[r2SCAN ΔSCF] amorphous InGaZnO4, O atom (neighbours In at 2.08 Å (which has 5 O), In at 2.11 Å (5 O), In at 2.14 Å (6 O)), defect-free, quenched sample 4 (remark: not checked against measurements; a learned potential made the glass): O 1s binding energy relative to the average for oxygen in the defect-free film = -0.60 eV